DFT results

When monoclinic Ti2TaNbSe8 in Cm is calculated with r2SCAN-L (remark: doubtful: it includes the strain energy of another functional's geometry), the energy of mixing from TiNbSe4 and TiTaSe4 in the C2/m structure is -1.119 meV/atom.